Crystal	Theory	Shortest Al-Ti distance (adsorbate Al, surface Ti) [Å]	Minimum Al(ads)-Al(surf) bond distance [Å]	Shortest O-Al distance (adsorbate O, surface Al) [Å]	r(Al–C) within the adsorbate [Å]	d(C–C) in the adsorbate [Å]	r(Al–O) within the adsorbate [Å]
Al(CH₃CH(CH₃)O)(CH₃)(ads) on gamma-TiAl(110) (Al-terminated)	rev-vdW-DF2	2.71	2.77	1.87	1.98	1.52	1.88